| Compound | Case | Method | Remark | Thermochemical reaction threshold ΔE(0 K) [eV] |
|---|---|---|---|---|
| dissociative attachment process e + GeClBr₃ → Cl⁻ + GeBr₃ in the gas phase | - | B2GP-PLYP-D3(BJ)//ωB97X-D3(BJ) | not checked against measurements | 0.11 |
| Cl-loss channel forming Al(OH)₂⁻ in DEA to gaseous AlCl(OH)₂ | - | CCSD(T)//ωB97X-D3(BJ) | not checked against measurements | 3.65 |
| the gas-phase dissociative ionization e⁻ + SiH2(thf) → SiH2 + THF⁺ + 2 e⁻ | thf: tetrahydrofuran | CCSD(T)//ωB97X-D3(BJ) | not checked against measurements | 10.33 |
| gas-phase reaction e + WClBr₂ → WBr₂ + Cl⁺ + 2e | - | ωB97M-V//ωB97X-D3(BJ) | not checked against measurements | 17.42 |
| gas-phase dissociative ionization e⁻ + CF3CH=CF2 → CF3CHCF⁺ (rearranged) + F + 2 e⁻ | parent molecule: 1,1,3,3,3-pentafluoropropene | CCSD(T)//ωB97X-D3(BJ) | - | 12.55 |
| Cl-loss channel forming PHCl⁻ in DEA to gaseous PHCl₂ | - | r2SCAN-D4//ωB97X-D3(BJ) | not checked against measurements | 1.98 |
| gas-phase dipolar dissociation e⁻ + Rh(N₂) → N₂⁺ + Rh⁻ + e⁻ | - | PBE0-D3(BJ)//ωB97X-D3(BJ) | not checked against measurements; an atom's spin-orbit lowering may be too small | 15.70 |
| the gas-phase dissociative ionization e⁻ + SiH(NHMe) → SiH⁺ + NHMe + 2 e⁻ | - | ωB97M-V//ωB97X-D3(BJ) | not checked against measurements | 12.08 |
| O-loss channel forming CrO⁻ in DEA to gaseous CrO₂ | - | r2SCAN-D4//ωB97X-D3(BJ) | not checked against measurements; a ground state's spin is unsure | 4.19 |
| gas-phase reaction e + CoH₂ → CoH + H⁺ + 2e | - | r2SCAN-D4//ωB97X-D3(BJ) | not checked against measurements | 15.87 |
| gas-phase dissociative ionization e⁻ + Ta(NtBu)(NMe2)2 → Ta(NtBu)(NMe2) + NMe2⁺ + 2 e⁻ | - | PBE0-D3(BJ)//ωB97X-D3(BJ) | not checked against measurements; a ground state's spin is unsure; the ion is taken intact, though it has a lower isomer | 12.62 |
| dipolar dissociation (DD) channel e⁻ + HfF₄(NH₃) → F⁻ + [HfF₃(NH₃)]⁺ + e⁻ (gas phase) | - | B2GP-PLYP-D3(BJ)//ωB97X-D3(BJ) | not checked against measurements | 9.52 |
| Cl-loss channel forming LaClBr⁻ in DEA to gaseous LaCl₂Br | - | ωB97M-V//ωB97X-D3(BJ) | not checked against measurements | 4.07 |
| the gas-phase dissociative ionization e⁻ + AlMe(nBu) → AlMe⁺ + nBu + 2 e⁻ | - | CCSD(T)//ωB97X-D3(BJ) | not checked against measurements | 9.49 |
| the gas-phase ion-pair formation e⁻ + TiHCl3 → TiHCl2⁺ + Cl⁻ + e⁻ | - | ωB97M-V//ωB97X-D3(BJ) | not checked against measurements; a ground state's spin is unsure | 9.23 |
| F-loss channel forming PbF₃⁻ in DEA to gaseous PbF₄ | - | B2GP-PLYP-D3(BJ)//ωB97X-D3(BJ) | not checked against measurements | -2.17 |
| electron-impact ionization of [AlH₃]2(g) with fragmentation (ion: AlH₃⁺, neutral: AlH₃, outgoing electrons: 2) | - | ωB97M-V//ωB97X-D3(BJ) | not checked against measurements | 11.76 |
| gas-phase ion-pair formation e⁻ + AlMeBr2 → AlBr2⁻ + CH3⁺ + e⁻ | - | B2GP-PLYP-D3(BJ)//ωB97X-D3(BJ) | not checked against measurements | 10.79 |
| gas-phase dissociative ionization e⁻ + ZnCl(NMe2) → Zn(NMe2)⁺ + Cl + 2 e⁻ | - | PBE0-D3(BJ)//ωB97X-D3(BJ) | not checked against measurements | 11.67 |
| gas-phase ion-pair formation e⁻ + nBuNH2 → CH3CH2CH2CHNH2⁺ + H⁻ + e⁻ | parent molecule: butylamine | PBE0-D3(BJ)//ωB97X-D3(BJ) | not checked against measurements | 8.66 |
| the gas-phase dissociative electron attachment e⁻ + Sn(OH) → Sn + OH⁻ | - | PBE0-D3(BJ)//ωB97X-D3(BJ) | not checked against measurements; an atom's spin-orbit lowering may be too small | 2.05 |
| gas-phase dissociative ionization e⁻ + As(iPr)Cl2 → As(iPr)Cl + Cl⁺ + 2 e⁻ | - | CCSD(T)//ωB97X-D3(BJ) | not checked against measurements | 16.21 |
| gas-phase dissociative electron attachment e⁻ + ZrCl2(NMe2)2 → ZrCl2(NMe2) + NMe2⁻ | - | r2SCAN-D4//ωB97X-D3(BJ) | not checked against measurements | 3.20 |
| reaction SeBr₂(g) + e⁻ → SeBr⁺(g) + Br(g) + 2e⁻ | - | r2SCAN-D4//ωB97X-D3(BJ) | not checked against measurements | 11.07 |
| the gas-phase dissociative ionization e⁻ + Hf(iPr)Cl3 → HfCl3 + iPr⁺ + 2 e⁻ | - | PBE0-D3(BJ)//ωB97X-D3(BJ) | not checked against measurements | 10.30 |
| gas-phase dissociative electron attachment e⁻ + GaMe3(CO) → GaMe2(CO)⁻ + CH3 | - | ωB97M-V//ωB97X-D3(BJ) | not checked against measurements | 2.29 |
| the gas-phase dissociative electron attachment e⁻ + Ga(NEt2) → Ga + NEt2⁻ | - | ωB97M-V//ωB97X-D3(BJ) | not checked against measurements | 2.38 |
| gas-phase dissociative ionization e⁻ + AlH(SMe) → Al(SMe) + H⁺ + 2 e⁻ | - | PBE0-D3(BJ)//ωB97X-D3(BJ) | not checked against measurements | 15.47 |
| the gas-phase dissociative electron attachment e⁻ + Si2Cl6 → SiCl3⁻ + SiCl3 | - | ωB97M-V//ωB97X-D3(BJ) | not checked against measurements | 0.33 |
| the gas-phase ion-pair formation e⁻ + Sc(NH2)3 → Sc(NH2)2⁺ + NH2⁻ + e⁻ | - | ωB97M-V//ωB97X-D3(BJ) | not checked against measurements | 9.43 |
| gas-phase dissociative electron attachment e⁻ + PtMe2(cod) → PtMe2⁻ + cod | cod: 1,5-cyclooctadiene | ωB97M-V//ωB97X-D3(BJ) | not checked against measurements | 1.59 |
| gas-phase dissociative ionization e⁻ + Zr(NEt2)4 → Zr(NEt2)3 + NEt2⁺ (rearranged) + 2 e⁻ | - | ωB97M-V//ωB97X-D3(BJ) | not checked against measurements | 8.93 |